amorphous In-Zn-O with In:Zn = 1:3, O atom (bonded to 2 In and 2 Zn; 3.26 Å from the defect) at an O vacancy (charge +2; the missing O was bonded to 1 In and 3 Zn; nearest metals Zn at 2.0 Å, Zn at 2.3 Å, In at 2.6 Å, Zn at 2.7 Å and Zn at 3.3 Å) by r2SCAN (remark: not checked against measurements; a learned potential made the glass; without the cell's charged background, about 0.2 eV higher per unit of positive charge; with the core hole its sign may differ) → initial-state O 1s core-level shift (CLS) from the mean O binding energy in the defect-free film 0.08 eV, defect-induced initial-state shift in the O 1s binding energy of the same atom 0.00 eV
wurtzite-type GaN with scandium substituted on 8.33% of the cation sites, (0001) epitaxial film, biaxial strain of +2%, alloy modelled by one Ga$_{44}$Sc$_{4}$N$_{48}$ SQS, spatially uniform P reversal passing through hexagonal BN-like layers by LDA → c-axis spontaneous polarization, half the polarization change on switching 124.5 μC/cm2
Bi_W in free-standing monolayer 2H-WS$_{2}$ by r²SCAN+rVV10 (remark: such values missed their lab check) → (2-/1-) charge transition level above the VBM 2.32 eV, (2-/1-) charge transition level below the CBM -0.35 eV, ε(-1/-2) − E$_{vac}$ -3.63 eV
hydroxylated (001) face of monoclinic-phase ZrO$_{2}$ bearing 7.5 bridging OH groups per square nanometer, surface Zr atom (bonded to 7 O; 1.5 Å below the surface's top heavy atom; one of 4 alike) by r²SCAN on r²SCAN+rVV10 geometries → ground-state QTAIM charge of Zr 2.65 e, Zr Bader charge (core-hole state, incl. hole charge) 2.71 e
Al(NMe2)3 adsorbed on amorphous HfO2 with 6.7 OH per nm², coverage 0.84 per nm², intact by r²SCAN+rVV10 (remark: one small patch, and a learned potential made the glass; at best metastable, as a reacted form is lower in r2SCAN+rVV10) → net QTAIM charge of the adsorbate 0.17 e, ΔE$_{vac}$ on adsorption -0.17 eV
the gas-phase ligand exchange TiBr4 + AlH3 → TiHBr3 + AlH2Br by collision-limit rate theory on r²SCAN-D4//ωB97X-D3(BJ) (remark: not checked against measurements; no saddle was found, and the real rate may be far lower) → upper bound on log10(k$_{∞}$/cm³ molecule⁻¹ s⁻¹) at 100 °C -11.0, upper bound on log10(k$_{∞}$/cm³ molecule⁻¹ s⁻¹) at 200 °C -10.3, upper bound on log10(k$_{∞}$/cm³ molecule⁻¹ s⁻¹) at 300 °C -9.8, upper bound on log10(k$_{∞}$/cm³ molecule⁻¹ s⁻¹) at 400 °C -9.6
shorted FeCAP made of (001)-oriented Pca21 Hf$_{0.5}$Zr$_{0.5}$O$_{2}$ and (0001)-oriented, molybdenum-terminated MoN electrodes, 8-cation-layer film, cation-ordered, MoN electrodes (NiAs structure) strained to the film's lattice, monodomain, sharp interfaces, polarization referenced to the cubic fluorite phase by LDA on r²SCAN+rVV10 geometries (remark: the same calculation in HSE06 missed its lab check; the electrode is strained by up to 8.1%) → electron Schottky barrier height with polarization pointing away from the interface 1.05 eV, E$_{C}$ − E$_{F}$ at the interface that the polarisation points towards 1.76 eV, E$_{F}$ − E$_{V}$ at the interface that the polarisation points away from 2.94 eV, Schottky barrier for holes Φ$_{Bp}$ (P toward the contact) 2.24 eV
wurtzite-type Al$_{0.75}$Sc$_{0.25}$N with yttrium substituted on 16.7% of the cation sites, (0001) epitaxial film, biaxial strain of +1%, alloy modelled by one Al$_{28}$Sc$_{12}$Y$_{8}$N$_{48}$ SQS, spatially uniform P reversal passing through hexagonal BN-like layers by LDA (remark: the same calculation in r2SCAN+rVV10 missed its lab check; real films switch at far lower fields) → intrinsic coercive field from the maximum slope of the switching path, forward 15.3 MV/cm, intrinsic coercive field for backward switching, from the steepest slope of the energy path 15.8 MV/cm
reaction Ru(C2H5)Cp(CO)2* + O* → Ru(C2H4)Cp(CO)2* + OH* on Ru(10-15) by optB88-vdW//rev-vdW-DF2 (remark: the same calculation in rev-vdW-DF2 missed its lab check) → transition-state energy relative to the separately adsorbed reactants 2.13 eV
monoclinic gallium sesquioxide, point defect Li$_\text{Ga}$, Ga sublattice position coordinated by 4 O atoms, mean separation 1.84 Å, total spin magnetization 2 μB (charge state 0), 1 μB (charge state -1) by HSE06 (remark: such values missed their lab check) → energy released on relaxing charge state 0 from the equilibrium geometry of charge state -1 to its own 1.04 eV, Huang–Rhys factor in charge state 0, starting from the geometry of charge state -1 24, 1D effective phonon energy ħΩ, charge 0, 0/-1 CCD 36 meV, energy released on relaxing charge state -1 from the equilibrium geometry of charge state 0 to its own 1.20 eV, Huang–Rhys factor in charge state -1, starting from the geometry of charge state 0 26, 1D effective phonon energy ħΩ, charge -1, 0/-1 CCD 41 meV
amorphous multicomponent oxide with In, Ga and Zn cations in a mole ratio of 3:2:1, Zn atom (neighbours O at 1.95, 1.97, 1.98 and 2.03 Å; H at 1.67 Å; nearest metal In at 3.04 Å; 1.67 Å from the defect) at interstitial H (charge 0; as H on metal; nearest metals Zn at 1.7 Å, Zn at 2.3 Å, Ga at 2.9 Å, Ga at 3.2 Å and Ga at 3.3 Å) by HSE06 on r²SCAN geometries (remark: a learned potential made the glass; the structure isn't a minimum in HSE06; the isotropic part lacks core polarization; this form is never the stable one in HSE06) → isotropic ⁶⁷Zn hyperfine coupling constant -22.6 MHz, smallest-magnitude principal component of the zinc-67 hyperfine interaction 4.3 MHz, ⁶⁷Zn hyperfine principal value (intermediate in magnitude) -25.8 MHz, largest-magnitude principal value of the ⁶⁷Zn hyperfine tensor -46.4 MHz
amorphous SiO2 with 4.1 OH per nm², C atom (in a molecule with no bond to the surface; bonded to 3 H and N; one of 8 alike) of intact adsorbed Sn(NMe2)4, coverage 0.69 per nm² by PBEsol ΔSCF on r²SCAN+rVV10 geometries (remark: its lab check passed, but had no case like this; one small patch, and a learned potential made the glass; the surface is metastable, as it has a lower form; at best metastable, as a reacted form is lower) → E$_{B}$(C 1s) (adsorbate-free surface E$_{vac}$ = 0, calibrated to one experimental line) 291.49 eV
the gas-phase dissociative ionization e⁻ + Ti(NH2)2(NMe2)2 → Ti(NH2)(NMe2)2⁺ + NH2 + 2 e⁻ by B2GP-PLYP-D3(BJ)//ωB97X-D3(BJ) (remark: not checked against measurements) → thermodynamic energy threshold E$_{thr}$ at 0 K 9.48 eV
tantalum heminitride (P-3m1, #164), randomly distributed substitutional W on Ta sites, 18% of Ta sites, equivalent to 12.1 per 100 total lattice sites by PBEsol (remark: a cell changed shape, which a film might not allow) → ρ 16.2 g/cm3, ΔV/V$_{0}$ vs. the defect-free crystal with equal site count (uncertainty ≥ 0.5 percentage points) -2.5 %
the gas-phase dissociation SnMeCl3⁻ → SnMeCl2⁻ + Cl by ωB97M-V//ωB97X-D3(BJ) (remark: not checked against measurements) → ΔE of dissociation at 0 K 2.40 eV
elemental rhodium (Fm-3m, #225), [100] tensile test at a constant confining pressure of 4 GPa, other stresses relaxed, stress and strain measured from the hydrostatically compressed state by r2SCAN (remark: run without spin, though a magnetic state lies lower at the highest stress; past the first instability in r2SCAN) → length of the most stretched Rh–Rh bond at 12.5% tensile strain 2.809 Å, length of the most stretched Rh–Rh bond at 15% tensile strain 2.838 Å, length of the most stretched Rh–Rh bond at 17.5% tensile strain 2.867 Å, length of the most stretched Rh–Rh bond at 20% tensile strain 2.897 Å, length of the most stretched Rh–Rh bond at 22.5% tensile strain 2.929 Å, length of the most stretched Rh–Rh bond at 25% tensile strain 2.962 Å
cubic diindium trioxide, point defect Se$_\text{O}$, neutral defects at 1e20 cm⁻³ by HSE06 (partly with r²SCAN force constants) + T-matrix and Boltzmann transport (remark: the same calculation in r2SCAN missed its lab check) → κ$_{lat}$ at 300 K with the defects modeled as pure mass disorder 12.4 W/(m K), lattice thermal conductivity at 300 K with defect scattering from force-constant changes only 10.9 W/(m K)
H-terminated Si(001)-(2×1), reaction GeH2(g) + H* → GeH3* (insertion in a surface bond) at a surface Ge atom next to Si, 2.36 nm² supercell by r²SCAN+rVV10 → Ge-Ge bond length of the newly formed bond in the product 2.42 Å, Ge-H internuclear distance across the new bond in the optimized product structure 1.53 Å
the gas-phase reaction CH3CH2OH + cyclo[CH2SiH2CH2SiH2] → CH3CH2OSiH2CH2SiH2CH3, second reactant: a molecular model of a carbosilane ring of two Si; surface modeled: a low-k organosilicate by transition-state theory with Eckart tunneling on ωB97M-V//ωB97X-D3(BJ) (remark: not checked against measurements) → log₁₀ of the rate coefficient in cm³ molecule⁻¹ s⁻¹ at 100 °C in the high-pressure limit -29.7, log₁₀ of the rate coefficient in cm³ molecule⁻¹ s⁻¹ at 200 °C in the high-pressure limit -26.5, log₁₀ of the rate coefficient in cm³ molecule⁻¹ s⁻¹ at 300 °C in the high-pressure limit -24.4, log₁₀ of the rate coefficient in cm³ molecule⁻¹ s⁻¹ at 400 °C in the high-pressure limit -22.9
gas-phase reaction AlH3(NMe3) + H2O → AlH2(OH)(NMe3) + H2 by PBE0-D3(BJ) → magnitude of the imaginary frequency at the transition state 1090 cm^-1, length of the O-H bond being cleaved at the first-order saddle point 1.247 Å, length of the Al-H bond being cleaved at the first-order saddle point 1.882 Å, d(H-H) of the forming bond in the transition state 1.011 Å, d(Al-O) of the forming bond in the transition state 1.913 Å
otherwise chlorine-terminated Ge(001) 2x1 surface, reaction SiH4(g) → SiH3* + H* (dissociative adsorption) at the two atoms of one dimer (bare Ge and bare Ge), 2.56 nm² supercell by r²SCAN+rVV10 → Si-Ge internuclear distance across the new bond in the optimized product structure 2.40 Å, H-Ge internuclear distance across the new bond in the optimized product structure 1.53 Å
the gas-phase dissociative ionization e⁻ + FeBr(CO)2 → FeBr(CO) + CO⁺ + 2 e⁻ by ωB97M-V//ωB97X-D3(BJ) (remark: not checked against measurements; a ground state's spin is unsure) → thermodynamic energy threshold E$_{thr}$ at 0 K 14.97 eV
clean alpha-Al$_{2}$O$_{3}$ (0001), etch step SF4(g) → F (on 1 Al) + SF3 (near the surface, with no covalent bond to it), where the SF3 is held as a cation (SF4 breaking its S-F bond), cell area 1.37 nm² by rev-vdW-DF2//r²SCAN+rVV10 (remark: not checked against measurements) → energy of the product state with respect to the non-interacting reactants -1.77 eV
the gas-phase dissociative electron attachment e⁻ + ZnH(OH) → ZnH + OH⁻ by CCSD(T)//ωB97X-D3(BJ) (remark: not checked against measurements) → thermodynamic energy threshold E$_{thr}$ at 0 K 2.71 eV
trinickel silicide (Pm-3m, #221), point defect Si$_\text{i}$, Si interstitial in a split configuration with the Ni atom at a Ni site, Si-Ni axis ≈ ⟨100⟩ by r²SCAN + dilute-defect thermodynamics with r²SCAN vibrations (remark: not checked against measurements; uses lower magnetic states in which it wasn't relaxed) → log10 of the equilibrium defect site fraction (per lattice site) at 400 °C, on-stoichiometry -28.5, log10 of the equilibrium defect site fraction (per lattice site) at 400 °C, 0.2 at.% Ni excess -31.7, log10 of the equilibrium defect site fraction (per lattice site) at 400 °C, 0.2 at.% Si excess -25.2
Al,Sc-codoped polar orthorhombic (Pca2_1) Hf$_{0.5}$Zr$_{0.5}$O$_{2}$ with Al on 6.25% and Sc on 6.25% of the cation sites and compensating vacancies on 3.12% of the O sites, no applied stress, one SQS realization with cell contents Hf$_{14}$Zr$_{14}$Al$_{2}$Sc$_{2}$O$_{62}$ by r²SCAN+rVV10 (remark: not checked against measurements; a more distorted form of the stress-free polar phase is lower) → a-axis lattice parameter 5.212 Å, lattice parameter b 5.032 Å, c 5.041 Å
zincblende gallium monoarsenide, point defect Va$_\text{As}$, charge 0, spin 1/2, about Cs symmetry, nucleus: As with 4 Ga at 2.45 to 2.49 Å, 2.49 Å from the atom with the most spin by HSE06 (remark: this charge is never the stable one) → ⁷⁵As nuclear quadrupole coupling constant 22.7 MHz, electric field gradient asymmetry parameter 0.28, Voronoi spin population of the atom 0.050 electrons, local s-channel spin population (PAW-sphere projection) 0.005 electrons, local p-channel spin population (PAW-sphere projection) 0.019 electrons, d contribution to the site's PAW-sphere spin magnetisation 0.002 electrons
bare W(110), Si atom (in ClSi; bonded to Cl, and to 4 W of the surface) of reacted SiCl4 (split into ClSi (on W) and 3 × Cl (on W)), coverage 0.88 per nm² by r²SCAN ΔSCF on r²SCAN+rVV10 geometries (remark: not checked against measurements; other products may be lower) → silicon 2p3/2 core-electron binding energy shift (ΔCEBE) from Si bonded to 4 Cl in gaseous SiCl$_{4}$, after addition of the work function of the surface without adsorbate -5.94 eV, initial-state Si 2p3/2 binding energy shift (vs. Si bound to 4 Cl in gaseous SiCl$_{4}$, work function of the adsorbate-free surface added) -2.52 eV, core-hole relaxation component of the silicon 2p3/2 binding energy shift relative to Si bonded to 4 Cl in an isolated SiCl$_{4}$ molecule, vacuum-aligned by adding the work function of the adsorbate-free slab -3.42 eV
gaseous CF3CH2I⁻, doublet, anion of: 1,1,1-trifluoro-2-iodoethane by ωB97X-D3(BJ) → zero-point vibrational energy 1.053 eV, smallest harmonic wavenumber 46 cm^-1, highest ν$_{harm}$ 3316 cm^-1
reactant complex of the gas-phase oxidative addition Ru(C2H5)Cp(CO) + NH3 → RuH(C2H5)(NH2)Cp(CO), singlet spin state by PW6B95-D3(BJ)//ωB97X-D3(BJ) (remark: not checked against measurements) → ΔH(298 K) relative to separated reactants -44.9 kJ mol⁻¹
gas-phase dissociation GeMe2 → GeMe + CH3 by CCSD(T)//ωB97X-D3(BJ) (remark: not checked against measurements; a structure keeps a stray imaginary mode) → bond dissociation energy at 0 K 2.74 eV
surface-bound AlBrI on aluminum-terminated Al$_{3}$Ti(110) by rev-vdW-DF2 → net atoms-in-molecules (AIM) charge of the adsorbate -0.72 e, change in work function due to adsorption of one adsorbate per 1.4 nm² 0.19 eV, top harmonic vibrational frequency of the adsorbed species 327 cm^-1